DFT results

Crystal & Space group & Case & Functional & Remark & Result & experiment \\
\hline
MgCu₂In(110) surface & Fm3̄m & 8.9 Å thick layer & HSE06 hybrid DFT & doubtful & mean density of states in a window of roughly ±0.2 eV centred on EF 0.261 states/eV per atom & - \\
Ca₂GaBi₄ & I4/mmm & neutral Bi vacancy, 28-site supercell, all Δμ = 0 relative to the elemental phases & DFT (PBEsol) & doubtful & formation energy 0.8 eV & - \\
NiAsS & Pca21 & - & DFT (PBEsol) & - & bulk modulus 131 GPa & - \\
SrCo2GeP & I4mm & (100) surface, 7.5 Å film & HSE06 hybrid DFT & - & calculated bandgap energy 0.0 eV & - \\
UAsSb & P4/nmm & - & r2SCAN-L & - & mean density of states in a window of roughly ±0.4 eV centred on EF 1.114 states/eV per atom; maximum local spin moment 2.002 μ_B & - \\
Mn₂CrCGe(100) surface & I4/mcm & 10.4 Å thick layer & r2SCAN meta-GGA & doubtful & work function Φ 3.8 eV & - \\
ordered CoTeCl₀.₅Br₀.₅ & Pmm2 & - & HSE06 hybrid DFT & - & spin polarisation of the electronic states near the Fermi level -12.53 %; maximum local spin moment 0.877 μ_B & - \\
LaSeO₃F(001) surface & P2₁/m & 6.7 Å thick layer & SevenNet-l3i5+D3(BJ) (machine-learned potential) & - & surface formation energy 0.5 J/m^2 & - \\
TaWMo2C4 & P3m1 & neutral Mo vacancy (site 2 of 2), 32-atom cell & r2SCAN meta-GGA & - & mean density of states in a window of roughly ±0.4 eV centred on EF 0.314 states/eV per atom & - \\
LaPdGe₂(001) surface & Cmcm & 6.6 Å thick layer & PET-MAD-S 1.6 (machine-learned potential) & - & surface formation energy 1.0 J/m^2 & - \\
A15 trichromium silicide & - & substitutional Mn impurity at the Cr site, on 1 of 24 sublattice sites & r2SCAN meta-GGA & - & energy of substitution 0.2 eV & - \\
cobaltite (cobalt arsenide sulfide) & - & - & r2SCAN meta-GGA & - & unit cell dimension a 5.561 Å; length of lattice vector b 5.567 Å; c-axis length 5.555 Å & a = 5.6 Å (cobaltite, on the paper's own axes) \\
ZrNb₃Al₂C₂ & P3m1 & - & r2SCAN meta-GGA & - & unit cell dimension a 3.148 Å; c-axis length 14.13 Å & - \\
CrAlF6 & R-3 & (11-20) surface, 12.4 Å film & HSE06 hybrid DFT & - & ionization potential (IP) 10.1 eV & - \\
ordered MoVS₁.₅Te₂.₅ & P3m1 & - & HSE06 hybrid DFT & - & maximum local spin moment 1.659 μ_B & - \\
ordered Al₀.₁₂₅In₀.₁₂₅Ga₀.₇₅Te₀.₅Se₀.₅ & P1 & - & HSE06+D3 & - & average distance from Al to its 4 nearest neighbors 2.582 Å & - \\
ordered Sn₀.₂₅Si₀.₂₅Ge₀.₅(110) surface & Imm2 & 3.9-Å-thick slab passivated with hydrogen & HSE06 hybrid DFT & - & calculated bandgap energy 3.7 eV & - \\
LiCu2AgZrSe4 & P-42m & - & DFT (PBEsol) & - & formation energy from the elements -0.7 eV/atom & - \\
ordered Mg₀.₅Cd₀.₂₅Zn₀.₂₅O(010) surface & Cm & 8.3 Å thick layer & optPBE-vdW & - & conduction band minimum below the vacuum level 4.1 eV & - \\
Pd₂NiAu(112̄0) surface & R3̄m & 8.3 Å thick layer & r2SCAN meta-GGA & - & surface formation energy 1.6 J/m^2 & - \\
AlB2-type tantalum diboride(101̄1) surface & P6/mmm & 4.1 Å thick layer & v2-sregTM & - & work function Φ 4.7 eV & TaB2 (P6/mmm): work function 4.06 eV (extrapolated to 0 K from linear high-temperature dependence) \\
BaMnPtO₆(112̄0) surface & P312 & 5.1 Å thick layer & r2SCAN meta-GGA & - & net magnetization 0.1 μ_B/atom & - \\
Na₄UO₅(001) surface & I4/m & 4.6 Å thick layer & r2SCAN+rVV10 & - & surface formation energy 0.7 J/m^2 & - \\
La₅Pb₃S & P6₃/mcm & neutral H interstitial, 36-site supercell, all Δμ = 0 relative to the elemental phases & DFT (PBEsol) & - & formation energy -0.5 eV & - \\